amorphous InGaZnO₄, O atom (neighbours Ga at 1.86 Å (which has 4 O), Zn at 1.95 Å (4 O), In at 2.10 Å (5 O)), defect-free, melt-quenched sample 1, broadened by 1 eV, energy scale aligned to the experimental peak of ZnO / r2SCAN with a full core hole (remark: not checked against measurements; a learned potential made the glass) / O K-edge σ_abs at peak 1 of 3 0.87 Mb / absolute height of the 2nd of 3 peaks in the oxygen K-edge absorption spectrum 0.72 Mb / O K-edge XANES intensity at the top of peak 3 of 3 (as a cross section) 0.68 Mb